compound  case  theory  remark  mean density of states in a window of roughly ±0.2 eV centred on E_F [states/eV per atom]
InP  (001) film, around 14 angstroms thick, outermost indium swapped out for boron  LDA  doubtful  0.445